DFT results

CaF2 (calcium fluoride) in #225, diffusion of interstitial In, path: the lowest for long-range travel, charge +1 by r2SCAN (remark: depends on the cell's size; a rival form or path lies close; not checked against measurements) => migration volume (positive if pressure raises the barrier) -0.4 Å³, slope of the migration barrier with tensile biaxial strain in the (001) plane (minimum over orientations) -44 meV/%, slope of the migration barrier with tensile biaxial strain in the (001) plane (maximum over orientations) 29 meV/%, slope of the migration barrier with tensile strain under uniaxial stress along [110] (minimum over orientations) -123 meV/%, slope of the migration barrier with tensile strain under uniaxial stress along [110] (maximum over orientations) 100 meV/%